First-principles data

Formula & Symmetry & Case & Theory & Remark & Result \\
\hline
CuFeO3 & P-1 & - & r²SCAN+U+rVV10 & - & computed energy gap 0.3 eV \\
tetragonal NbMo$_{2}$O$_{6}$ & P4$_{2}$/mnm, No. 136 & - & DFT (r2SCAN) & - & formation energy per atom -2.3 eV per atom \\
rhombohedral MgAl$_{2}$Se$_{2}$S$_{2}$ & R$\bar{3}$m, No. 166 & - & DFT (r2SCAN) & - & shear modulus 19 GPa; E-modulus 47 GPa \\
MgZn2O3 & Cmc21 & - & DFT (r2SCAN) & - & shear modulus 45 GPa; E-modulus 121 GPa \\
cubic Bi$_{12}$SnO$_{20}$ & I23, No. 197 & substitutional Pb on the Bi site & r²SCAN, against HSE06's band edges & - & donor ionization energy ΔE$_{D}$ from the conduction band edge 2.50 eV; ionisation energy of the defect's deepest level with respect to the closer band edge 1.01 eV; acceptor energy level E$_{A}$ measured from the top of the valence band 1.01 eV; classical energy barrier to non-radiative capture at the defect 0.98 eV; peak position of the acceptor luminescence band 1.80 eV \\
tetragonal Mo$_{5}$Ge$_{3}$ & I4/mcm, No. 140 & - & DFT (PBEsol) & - & incompressibility 236 GPa \\
KAsSe2 & Cc & (010) surface & DFT (r2SCAN) & - & ionization energy 4.7 eV \\
TbZnPO & R-3m & - & HSE06+D3 & 4f levels left out & computed energy gap 2.1 eV \\